Simulation summary

When an O atom (in C3H9OSi; bonded to C and Si; accepting an H bond from O) of the adsorbed product of the step O-H* + SiHMe(OEt)2 → O-SiHMe(OEt)* + EtOH on amorphous SiO<sub>2</sub> surface at a coverage of 4.1 OH per nm² (at a coverage of 0.69/nm²) is calculated with HSE06 ΔSCF on r2SCAN+rVV10 geometries (remark: not checked against measurements; one small patch, and a learned potential made the glass; the surface is metastable, as it has a lower form; the product may have lower forms), the core-level O 1s binding-energy shift (relative to O bonded to C and Si in gaseous SiHMe(OEt)2) is 0.49 eV.
We ran r2SCAN ΔSCF on an O atom (neighbours Zn at 1.96 Å (which has 4 O), Ga at 2.03 Å (5 O), In at 2.11 Å (6 O), In at 2.33 Å (6 O)) in a-InGaZnO (In:Ga:Zn = 2:3:1) (non-defective cell, melt-quench realization 6) (remark: not checked against measurements; a learned potential made the glass) and found that its core-level O 1s binding-energy shift (relative to its element's mean in the defect-free film) is 0.11 eV.
We ran LAK ΔSCF on r2SCAN geometries on an O atom (neighbours Ga at 1.80 Å (which has 4 O), Zn at 1.98 Å (4 O), Ga at 2.02 Å (5 O)) in amorphous GaZnO_x (Ga/Zn = 1/1) (non-defective cell, melt-quench realization 6) (remark: not checked against measurements; a learned potential made the glass) and found that its core-level O 1s binding-energy shift (relative to its element's mean in the defect-free film) is -0.57 eV.
We ran r2SCAN ΔSCF on r2SCAN+rVV10 geometries on an O atom (bonded to H and C, and to Al of the surface; donating an H bond to O) of intact adsorbed MeOH on α-Al<sub>2</sub>O<sub>3</sub> with a hydroxylated (0001) facet carrying terminal OH at 5.1 nm⁻² and bridged OH at 5.1 nm⁻² (at a coverage of 0.73/nm²) (remark: not checked against measurements; a bond of the surface opens) and found that its core-level O 1s binding-energy shift (relative to O bonded to H and C in gaseous MeOH) is 1.04 eV, its initial-state part of the O 1s shift (relative to O bonded to H and C in gaseous MeOH) is 2.73 eV and its final-state (screening) part of the O 1s shift (relative to O bonded to H and C in gaseous MeOH) is -1.69 eV.
We ran r2SCAN ΔSCF on HSE06 geometries on an O atom (bonded to 1 Al at 1.78 Å and 2 Ga at 1.85 to 2.26 Å; 2.3 Å from the defect's centre; 0.2 Å into the amorphous Al2O3 from the interface) at a Ga dangling bond (backed by two As and one O) (charge -1; 0.2 Å into the GaAs from the interface) in a stack of Ga-terminated GaAs(001)/Al<sub>2</sub>O<sub>3</sub> heterostructure (remark: atoms' shifts narrowly missed their lab check; one small model of the interface; includes a wider rearrangement of the stack) and found that its core-level O 1s binding-energy shift (relative to the same atom without the defect) is -0.92 eV.
We ran HSE06 ΔSCF on an O atom (bonded to 2 Si at 1.62 Å with an angle of 165°; 5.5 Å from the defect's centre; 4.3 Å into the amorphous SiO2 from the interface) at an O vacancy (charge 0; 1.3 Å into the amorphous SiO2 from the interface) in a stack of amorphous SiO2 on β-Ga2O3(-201) (remark: atoms' shifts narrowly missed their lab check; one small model of the interface; includes this model's interface dipole) and found that its core-level O 1s binding-energy shift (relative to the mean line inside the β-Ga2O3 without the defect) is 1.34 eV.
We ran LAK ΔSCF on r2SCAN geometries on the O atom (of those within 4 Å) whose 1s level changes most at an O vacancy holding one H (charge -1; with two electrons trapped on metals) in amorphous In-Ga-Zn oxide (In:Ga:Zn = 3:2:1) (remark: not checked against measurements; a learned potential made the glass; without the cell's charged background, about 0.2 eV higher per unit of positive charge; most sites may ionize in a larger cell; some sites include a lasting rearrangement of the glass; most sites are probably less stable than at charge +1) and found that its core-level O 1s binding-energy shift (relative to its element's mean in the defect-free film, mean over the 3 sites where it's bonded to 3 In and 1 Zn) is -0.22 eV and its core-level O 1s binding-energy shift (relative to its element's mean in the defect-free film, mean over the 5 sites where it's bonded to 1 In, 1 Ga and 1 Zn) is -0.44 eV.
We ran r2SCAN ΔSCF on HSE06 geometries on an O atom (bonded to 3 Al at 1.75 to 1.92 Å; 2.6 Å from the defect's centre; 2.8 Å into the amorphous Al2O3 from the interface at the Ga face (0001) of GaN) at an O vacancy with added 2 F (charge 0; 0.7 Å into the amorphous Al2O3 from the interface at the Ga face (0001) of GaN) in a stack of Al<sub>2</sub>O<sub>3</sub>/GaN(0001) (remark: atoms' shifts narrowly missed their lab check; one small model of the interface; the glass has partly ordered) and found that its core-level O 1s binding-energy shift (relative to the same atom without the defect) is -0.44 eV.
When an O atom (neighbours Ga at 1.86 Å (which has 5 O), Ga at 1.92 Å (5 O), In at 2.24 Å (5 O)) in amorphous InGaO_x (In/Ga = 3/1) (non-defective cell, melt-quench realization 6) is calculated with LAK ΔSCF on r2SCAN geometries (remark: not checked against measurements; a learned potential made the glass), the core-level O 1s binding-energy shift (relative to its element's mean in the defect-free film) is 0.04 eV.
When an O atom (of a hydroxyl; neighbours Zn at 2.01 Å (which has 4 O), In at 2.24 Å (4 O); H at 0.977 Å; 0.98 Å from the defect) at interstitial H (charge -1; as a hydroxyl; nearest metals Zn at 2.5 Å, In at 2.7 Å, Zn at 2.7 Å, Zn at 2.8 Å and In at 3.1 Å) in amorphous In-Ga-Zn oxide (In:Ga:Zn = 2:1:3) is calculated with HSE06 ΔSCF on r2SCAN geometries (remark: a learned potential made the glass; metals trap two of the electrons, and in HSE06 such forms are almost never as stable as charge +1; includes a lasting rearrangement of the glass; without the cell's charged background, about 0.2 eV higher per unit of positive charge), the core-level O 1s binding-energy shift (relative to its element's mean in the defect-free film) is 0.64 eV.
When an O atom (of a hydroxyl; neighbours Ga at 1.93 Å (which has 5 O), Zn at 1.99 Å (3 O), In at 2.45 Å (5 O); H at 0.999 Å; 1.0 Å from the defect) at interstitial H (charge -1; as a hydroxyl; nearest metals Ga at 2.4 Å, Zn at 2.5 Å, Ga at 2.8 Å, In at 2.8 Å and Zn at 3.0 Å) in a-InGaZnO (In:Ga:Zn = 1:4:1) is calculated with HSE06 ΔSCF on r2SCAN geometries (remark: a learned potential made the glass; metals trap two of the electrons, and in HSE06 such forms are almost never as stable as charge +1; without the cell's charged background, about 0.2 eV higher per unit of positive charge), the core-level O 1s binding-energy shift (relative to its element's mean in the defect-free film) is 0.61 eV.
When an O atom (neighbours Ga at 1.89 Å (which has 5 O), Zn at 1.90 Å (4 O), Zn at 1.94 Å (4 O); 3.25 Å from the defect) at an O vacancy holding two H (charge 0; as two H on metals; the missing O was bonded to 1 Ga and 3 Zn; nearest metals Zn at 1.6 Å, Ga at 2.0 Å, Zn at 2.2 Å, Zn at 2.3 Å and Ga at 3.3 Å) in amorphous GaZnO_x (Ga/Zn = 1/5) is calculated with HSE06 ΔSCF on r2SCAN geometries (remark: not checked against measurements; a learned potential made the glass), the core-level O 1s binding-energy shift (relative to its element's mean in the defect-free film) is -0.36 eV.
When an added O atom (bonded to 6 Ti at 2.15 to 2.27 Å; 4.2 Å into the electrode from the electrode's outer plane) at O on N's site (4.2 Å into the electrode from the electrode's outer plane) in a stack of a-SiO<sub>2</sub> between two TiN(001) contacts (1.7 extra O/nm²) is calculated with LAK ΔSCF on r2SCAN geometries (remark: atoms' shifts narrowly missed their lab check; one small model of the interface; the shift's zero is unsure by a few tenths of an eV; includes this model's interface dipole), the core-level O 1s binding-energy shift (relative to the mean line 3 to 5.5 Å from the metal in the amorphous SiO2 without the defect) is -1.31 eV.
We ran r2SCAN ΔSCF on an O atom (neighbours Ga at 1.81 Å (which has 4 O), Ga at 1.91 Å (5 O), Zn at 1.93 Å (4 O); 3.1 Å from the defect) at interstitial H (charge -1; as H on metal; nearest metals Ga at 1.6 Å, Zn at 1.8 Å, Zn at 3.0 Å, Ga at 3.4 Å and Ga at 3.4 Å) in amorphous GaZnO_x (Ga/Zn = 2/1) (remark: not checked against measurements; a learned potential made the glass; usually not the lowest form at this charge; without the cell's charged background, about 0.2 eV higher per unit of positive charge) and found that its core-level O 1s binding-energy shift (relative to its element's mean in the defect-free film) is -0.38 eV.
We ran LAK ΔSCF on r2SCAN geometries on an O atom (of a hydroxyl; neighbours In at 2.18 Å (which has 6 O), In at 2.21 Å (6 O), In at 2.44 Å (6 O); H at 0.994 Å; 0.99 Å from the defect) at interstitial H (charge +1; as a hydroxyl; nearest metals Zn at 2.2 Å, In at 2.4 Å, In at 2.6 Å, Ga at 2.6 Å and In at 2.9 Å) in a-InGaZnO (In:Ga:Zn = 3:1:1) (remark: a learned potential made the glass; without the cell's charged background, about 0.2 eV higher per unit of positive charge) and found that its core-level O 1s binding-energy shift (relative to its element's mean in the defect-free film) is 1.30 eV.
When an O atom (bonded to 2 H, and to In of the surface) of intact adsorbed H2O on clean InP(110) slab (at a coverage of 0.68/nm²) is calculated with PBEsol ΔSCF on r2SCAN+rVV10 geometries (remark: not checked against measurements), the core-level O 1s binding-energy shift (relative to O bonded to 2 H in gaseous H2O) is -1.77 eV.
When La on Hf's site next to Si on Hf's site in monoclinic HfO2 (space group P21/c) (charge -1, atom: O with 1 Si at 1.67 Å, 1 Hf at 2.13 Å and 1 La at 2.38 Å, 1.7 Å from the defect) is calculated with HSE06 ΔSCF on r2SCAN geometries (remark: such values missed their lab check), the core-level O 1s binding-energy shift (relative to the same site in the perfect crystal) is 0.47 eV and the core-level O 1s binding-energy shift (relative to the mean over O's sites in the perfect crystal) is 0.21 eV.
When an O atom (bonded to 1 Si at 1.59 Å and 1 Ga at 1.80 Å with an angle of 126°; 4.1 Å from the defect's centre; 0.9 Å into the amorphous SiO2 from the interface at the Ga face (0001) of GaN) at an N vacancy with added O (charge 0; spin moment 1 μB; 1.4 Å into the GaN from the interface at the Ga face (0001) of GaN) in a stack of slab of GaN with SiO<sub>2</sub>-covered polar faces is calculated with HSE06 ΔSCF (remark: atoms' shifts narrowly missed their lab check; one small model of the interface; the mean of any spin-split line), the core-level O 1s binding-energy shift (relative to the same atom without the defect) is -0.91 eV.
When an O atom (of a hydroxyl; neighbours In at 2.12 Å (which has 6 O), In at 2.12 Å (5 O), In at 2.64 Å (6 O); H at 0.972 Å; 0.97 Å from the defect) at two interstitial H from a split H2 (charge 0; as one H on metal and a hydroxyl; the metals nearest to either H are In at 1.8 Å, Ga at 2.3 Å, In at 2.7 Å, In at 2.7 Å and In at 2.8 Å) in amorphous InGaO_x (In/Ga = 1/1) is calculated with HSE06 ΔSCF on r2SCAN geometries (remark: a learned potential made the glass), the core-level O 1s binding-energy shift (relative to its element's mean in the defect-free film) is 1.27 eV.
We ran LAK ΔSCF on r2SCAN geometries on a hydroxyl's O at interstitial H (charge +1) in amorphous InZnO_x (In/Zn = 1/3) (remark: a learned potential made the glass; without the cell's charged background, about 0.2 eV higher per unit of positive charge; some sites include a lasting rearrangement of the glass) and found that its core-level O 1s binding-energy shift (relative to its element's mean in the defect-free film, mean over the 12 sites where it's bonded to 3 Zn) is 1.60 eV.
We ran LAK ΔSCF on r2SCAN geometries on an O atom (neighbours Ga at 1.83 Å (which has 4 O), Ga at 1.87 Å (4 O), Ga at 1.89 Å (5 O)) in amorphous Ga-Zn oxide (Ga:Zn = 5:1) (defect-free, quenched sample 8) (remark: not checked against measurements; a learned potential made the glass) and found that its core-level O 1s binding-energy shift (relative to its element's mean in the defect-free film) is 0.55 eV.
When an O atom (bonded to 2 Al at 1.83 to 1.85 Å and 2 In at 2.26 to 2.34 Å; 4.0 Å from the defect's centre; at the interface) at an O vacancy with 2 N in place of 2 O beside it (charge +4; 0.9 Å into the amorphous Al2O3 from the interface) in a stack of a-Al<sub>2</sub>O<sub>3</sub> on bixbyite-type In<sub>2</sub>O<sub>3</sub>(001) is calculated with HSE06 ΔSCF (remark: atoms' shifts narrowly missed their lab check; one small model of the interface; includes a wider rearrangement of the stack; atoms move off their sites), the core-level O 1s binding-energy shift (relative to the same atom without the defect) is 1.73 eV.
When Hf on Al's site next to Sr on La's site in rhombohedral LaAlO3 (space group R-3c) (charge 0, atom: O with 1 Al at 1.85 Å, 1 Hf at 2.01 Å, 3 La at 2.53 to 2.99 Å and 1 Sr at 2.79 Å, 2.0 Å from the defect) is calculated with HSE06 ΔSCF on r2SCAN geometries (remark: such values missed their lab check), the core-level O 1s binding-energy shift (relative to the perfect crystal) is 0.29 eV.
We ran PBEsol ΔSCF on r2SCAN geometries on an O atom (bonded to 3 Hf at 2.03 to 2.29 Å; 3.3 Å from the defect's centre; 4.4 Å into the amorphous HfO2 from the electrode's outer plane) at interstitial O (1.8 Å into the amorphous HfO2 from the electrode's outer plane) in a stack of Ti<sub>3</sub>AlC(001)/a-HfO<sub>2</sub>/Ti<sub>3</sub>AlC(001) MIM structure (remark: atoms' shifts narrowly missed their lab check; one small model of the interface; the stack's own moments are left out) and found that its core-level O 1s binding-energy shift (relative to the same atom without the defect) is 0.31 eV, its initial-state part of the O 1s shift (relative to the same atom without the defect) is 0.29 eV and its final-state (screening) part of the O 1s shift (relative to the same atom without the defect) is 0.02 eV.
We ran r2SCAN ΔSCF on an O atom (neighbours In at 2.15 Å (which has 5 O), In at 2.15 Å (5 O), In at 2.16 Å (5 O), In at 2.26 Å (6 O)) in a-InGaZnO (In:Ga:Zn = 10:1:1) (non-defective cell, melt-quench realization 5) (remark: not checked against measurements; a learned potential made the glass) and found that its core-level O 1s binding-energy shift (relative to its element's mean in the defect-free film) is 0.26 eV.
We ran LAK ΔSCF on r2SCAN geometries on an O atom (of a hydroxyl; neighbours In at 2.21 Å (which has 5 O), In at 2.25 Å (6 O), In at 2.45 Å (6 O); H at 0.975 Å; 0.98 Å from the defect) at interstitial H (charge +1; as a hydroxyl; nearest metals In at 2.6 Å, In at 2.6 Å, In at 2.6 Å, In at 2.7 Å and Zn at 2.8 Å) in amorphous In-Zn oxide (In:Zn = 2:1) (remark: a learned potential made the glass; includes a lasting rearrangement of the glass; without the cell's charged background, about 0.2 eV higher per unit of positive charge) and found that its core-level O 1s binding-energy shift (relative to its element's mean in the defect-free film) is 2.06 eV.
When an O atom (of a hydroxyl; neighbours Ga at 2.02 Å (which has 5 O), Ga at 2.15 Å (5 O), In at 2.32 Å (6 O); H at 0.991 Å; 0.99 Å from the defect) at interstitial H (charge +1; as a hydroxyl; nearest metals Ga at 2.5 Å, Ga at 2.6 Å, In at 2.8 Å, Ga at 2.8 Å and Ga at 2.8 Å) in amorphous In-Ga oxide (In:Ga = 1:5) is calculated with LAK ΔSCF on r2SCAN geometries (remark: a learned potential made the glass; includes a lasting rearrangement of the glass; without the cell's charged background, about 0.2 eV higher per unit of positive charge), the core-level O 1s binding-energy shift (relative to its element's mean in the defect-free film) is 1.43 eV.
We ran HSE06 ΔSCF on an O atom (bonded to 4 Ga at 1.93 to 2.07 Å; 4.6 Å from the defect's centre; 1.6 Å into the β-Ga2O3 from the interface) at an O vacancy (charge +2; 6.0 Å into the β-Ga2O3 from the interface) in a stack of β-phase Ga<sub>2</sub>O<sub>3</sub>(-201) with an amorphous Al<sub>2</sub>O<sub>3</sub> overlayer (remark: atoms' shifts narrowly missed their lab check; one small model of the interface; the glass has partly ordered) and found that its core-level O 1s binding-energy shift (relative to the mean line inside the β-Ga2O3 without the defect) is 0.61 eV.
We ran PBEsol ΔSCF on r2SCAN geometries on a complex of a H interstitial and Be-site Li in wurtzite beryllia (charge 0, atom: O with 1 H at 0.97 Å and 3 Be at 1.69 Å, 1.0 Å from the defect) (remark: such values missed their lab check) and found that its core-level O 1s binding-energy shift (relative to the perfect crystal) is 1.81 eV.
We ran r2SCAN ΔSCF on the O atom (of those within 4 Å) whose 1s level changes most at an O vacancy (charge 0) in amorphous In-Ga-Zn oxide (In:Ga:Zn = 1:3:6) (remark: not checked against measurements; a learned potential made the glass; some sites may ionize in a larger cell; some sites include a lasting rearrangement of the glass) and found that its core-level O 1s binding-energy shift (relative to its element's mean in the defect-free film, mean over the 9 sites where it's bonded to 1 Ga and 3 Zn) is 0.07 eV, its core-level O 1s binding-energy shift (relative to its element's mean in the defect-free film, mean over the 5 sites where it's bonded to 1 In, 1 Ga and 2 Zn) is 0.14 eV and its core-level O 1s binding-energy shift (relative to its element's mean in the defect-free film, mean over the 3 sites where it's bonded to 1 In and 3 Zn) is -0.27 eV.
When an O atom (neighbours Ga at 1.80 Å (which has 4 O), In at 2.13 Å (5 O), In at 2.20 Å (5 O); 2.74 Å from the defect) at an O vacancy (charge 0; the missing O was bonded to 2 In and 2 Ga; nearest metals Ga at 1.8 Å, In at 1.9 Å, Ga at 2.4 Å, In at 2.6 Å and Ga at 3.4 Å) in low-density amorphous InGaZnO<sub>4</sub> (5.53 g/cm³) is calculated with HSE06 ΔSCF on r2SCAN geometries (remark: not checked against measurements; a learned potential made the glass), the core-level O 1s binding-energy shift (relative to its element's mean in the defect-free film) is 0.31 eV.
We ran r2SCAN ΔSCF on Al on Zr's site next to Si on Zr's site in monoclinic ZrO2 (space group P21/c) (charge -1, atom: O with 1 Si at 1.66 Å, 1 Al at 1.98 Å and 1 Zr at 2.19 Å, 1.7 Å from the defect) (remark: such values missed their lab check) and found that its core-level O 1s binding-energy shift (relative to the same site in the perfect crystal) is 0.74 eV, its core-level O 1s binding-energy shift (relative to the mean over O's sites in the perfect crystal) is 0.52 eV, its initial-state part of the O 1s shift (relative to the same site in the perfect crystal) is 0.09 eV and its final-state (screening) part of the O 1s shift (relative to the same site in the perfect crystal) is 0.65 eV.